First-principles data

According to HSE06 on r²SCAN geometries, an O atom (bonded to 1 In, 1 Ga and 2 Zn; to 1 Ga and 2 Zn without the defect; 2.15 Å from the defect) at an O vacancy (charge 0; the missing O was bonded to 2 Ga and 1 Zn; nearest metals Ga at 1.5 Å, Ga at 1.6 Å, Zn at 1.9 Å, Zn at 3.1 Å and Ga at 3.7 Å) in amorphous InGaZnO4 of low density (5.24 g/cm³) (remark: such values missed their lab check; a learned potential made the glass) has an oxygen-17 quadrupolar coupling C_Q of 3.26 MHz.

According to HSE06 on r²SCAN geometries, an O atom (bonded to 3 Ga; 3.95 Å from the defect) at interstitial H (charge +1; as a hydroxyl; nearest metals Ga at 2.5 Å, Ga at 2.6 Å, Ga at 2.6 Å, Ga at 3.2 Å and Ga at 3.3 Å) in glassy Ga2O3 (remark: such values missed their lab check; a learned potential made the glass) has an oxygen-17 quadrupolar coupling C_Q of 5.11 MHz.

According to LAK on r²SCAN geometries, an O atom (bonded to 3 In; 3.60 Å from the defect) at interstitial H (charge +1; as a hydroxyl; nearest metals In at 2.5 Å, In at 2.6 Å, In at 2.7 Å, In at 2.7 Å and In at 2.7 Å) in glassy In2O3 (remark: such values missed their lab check; a learned potential made the glass) has an oxygen-17 quadrupolar coupling C_Q of 4.39 MHz.

According to DFT-r2SCAN, an O atom (bonded to 3 Ga; to 2 Ga and 1 Zn without the defect; 2.36 Å from the defect) at interstitial H (charge -1; as a hydroxyl; nearest metals Ga at 2.3 Å, In at 2.4 Å, Ga at 2.6 Å, Zn at 2.6 Å and In at 2.6 Å) in a-In–Ga–Zn–O with cation ratio In:Ga:Zn = 1:2:1 (remark: such values missed their lab check; a learned potential made the glass; metals trap two of the electrons, and in HSE06 such forms are almost never as stable as charge +1; includes a lasting rearrangement of the glass) has an oxygen-17 quadrupolar coupling C_Q of 3.99 MHz and a η (EFG) of 0.49.

At the DFT-r2SCAN level, an O atom (bonded to 2 In and 1 Ga; 2.70 Å from the defect) at interstitial H (charge +1; as a hydroxyl; nearest metals In at 2.6 Å, In at 2.7 Å, In at 2.7 Å, Ga at 2.9 Å and In at 3.0 Å) in amorphous In-Ga-Zn oxide (In:Ga:Zn = 10:1:1) (remark: such values missed their lab check; a learned potential made the glass) shows an oxygen-17 quadrupolar coupling C_Q of 6.49 MHz and a η (EFG) of 0.39.

At the HSE06 on r²SCAN geometries level, an O atom (bonded to 2 In and 1 Ga; 3.98 Å from the defect) at an O vacancy holding two H (charge +2; as one H on metal and a hydroxyl; the missing O was bonded to 1 In and 3 Zn; nearest metals Zn at 2.0 Å, Zn at 2.0 Å, In at 2.1 Å, Zn at 2.4 Å and Zn at 3.6 Å) in a-In–Ga–Zn–O with cation ratio In:Ga:Zn = 1:1:2 (remark: such values missed their lab check; a learned potential made the glass) shows an oxygen-17 quadrupolar coupling C_Q of 5.16 MHz.

At the HSE06 on r²SCAN geometries level, an O atom (bonded to 1 In and 3 Zn; 2.57 Å from the defect) at an O vacancy (charge 0; the missing O was bonded to 2 In and 2 Zn; nearest metals In at 1.4 Å, Zn at 2.2 Å, Zn at 2.6 Å, Zn at 2.6 Å and In at 2.7 Å) in amorphous In-Ga-Zn oxide (In:Ga:Zn = 5:1:6) (remark: such values missed their lab check; a learned potential made the glass) shows an oxygen-17 quadrupolar coupling C_Q of -1.61 MHz.

According to r²SCAN with semicore states, an O atom (bonded to 2 In and 2 Zn at 1.89 to 2.34 Å) in a-In–Ga–Zn–O with cation ratio In:Ga:Zn = 3:1:2 (sample 7, generated by quenching, no defect introduced) (remark: such values missed their lab check; a learned potential made the glass) has an oxygen-17 quadrupolar coupling C_Q of 2.67 MHz.